Calculated properties

Compound  System  Theory  Remark  Stable charge state q at E$_{F}$ = E$_{V}$ (amorphous Hf$_{0.5}$Zr$_{0.5}$O$_{2}$) [e]  q at E$_{F}$ = E$_{CBM}$ of amorphous Hf$_{0.5}$Zr$_{0.5}$O$_{2}$ [e]
missing O atom near the interface of amorphous Hf$_{0.5}$Zr$_{0.5}$O$_{2}$ with amorphous SiO$_{2}$  3.1 Å from interface 1 in a-SiO$_{2}$, coordinated by 2 Si  hybrid DFT (HSE06)  one site in one model; shallow levels aren't counted  2  0.00